First-principles data

tetragonal BaPdGe3 [I4mm]
functional: SevenNet-l3i5 (machine-learned potential)
volume: 22.5 Å³/atom

trigonal Mo5W4 [P-3m1]
functional: r²SCAN
volume: 15.8 Å³/atom

tetragonal Rh2Pd3 [I4/mmm]
functional: PET-OMat-S (machine-learned potential)
volume: 14.8 Å³/atom

trigonal ordered Ga0.5Al1.5NP [P3m1]
functional: GGA-PBEsol
volume: 15.3 Å³/atom

tetragonal LaNiO2 [P4/mmm]
functional: HSE
remark: doubtful
volume: 13.1 Å³/atom

orthorhombic H2HgNCl [Pmma]
functional: HSE06+D3
volume: 15.1 Å³/atom

monoclinic ordered In0.75Al0.25Sb0.25As0.75 [Cm]
functional: GGA-PBEsol
volume: 28.2 Å³/atom

trigonal InAl2P2As [P3m1], +1.5% biaxial strain in the (10-10) plane
functional: r²SCAN
volume: 23.4 Å³/atom